compound	system	method	remark	result
Cu grown by thermal ALD on Cu(111) from Cu(dmap)2/H₂O₂	doses: 10 Pa for 2 s then 100 Pa for 10 s, with 5 s purges, dmap: 1-dimethylamino-2-propoxide	a mean-field microkinetic model on RPBE//rev-vdW-DF2 (worse than guessing on published processes)	this model missed its lab check; deposition by the precursor itself is probably false at low temperatures; the precursor already loosens a ligand as it lands; the model has no sink for the precursor's carbon, so any that stays limits growth; saturation is unsure, as dense layers rebuild the surface; no growth of Cu; that may be false, as this functional puts deposition too far uphill	net growth per cycle (GPC) of Cu at 100 °C 0.00 atoms/nm²; net growth per cycle (GPC) of Cu at 400 °C 0.00 atoms/nm²
thermal ALD of CuAl2 on Al-terminated θ-CuAl2(001) from Cu(P(CH3)3)Cp, then Al(N(CH3)2)3, then H2	doses: 10 Pa for 2 s then 100 Pa for 10 s then 100 Pa for 10 s, with 5 s purges	a mean-field microkinetic model on RPBE//rev-vdW-DF2 (worse than guessing on published processes)	this model missed its lab check; the precursor already loosens a ligand as it lands; the model has no sink for the precursor's carbon, so any that stays limits growth; saturation is unsure, as dense layers rebuild the surface; etching, with solid C favoured; that may be false, as this functional puts deposition too far uphill; not yet steady	net growth per cycle (GPC) of Cu at 300 °C -0.29 atoms/nm²